Computed values

PBEsol predicts that an isolated sheet of GeSeTe (-0.5% in-plane biaxial strain) (remark: doubtful) has a work function Φ of 5.07 eV.

HSE06@PBE predicts that Pb4Bi4Se5Te5 (Pm) (+2.4% biaxial strain in the (001) plane, other dimensions held) has a theoretical E_g (direct) of 1.073 eV.